At the PET-OMAD-S+D3(BJ) (machine-learned potential) level, Zr3HfSi4Se4 [I4mm] shows a polycrystalline shear wave velocity of 3.439 km s⁻¹ and a Debye temperature derived from elastic moduli of 439.2 K.
According to DFT-PBE, PdRu [P4/mmm] has a polycrystalline shear wave velocity of 3.060 km s⁻¹ and a Debye temperature derived from elastic moduli of 417.9 K.